Calculations on the band of the Zr-N stretch of N bonded to two C and Zr (mixed with the skeletal bend at N bonded to two C and Zr; the lower in wavenumber of 2 such; one mode per cell) at the reacting site after the step O-SiMe3* + ZrCp(NMe2)3 → O-Zr(C5H5)(NMe2)2* + SiMe3(NMe2) (earlier: SiMe3(NMe2) binds at O-H and loses NMe2 as HNMe2) on alpha-cristobalite SiO2 (101) surface carrying 4.9 × 10¹⁴ single silanols/cm² (1.6 nm² cell) with rev-vdW-DF2 (remark: such values missed their lab check in r2SCAN+rVV10; the product may have lower forms) yield a vibrational frequency in the harmonic approximation of 479 cm⁻¹.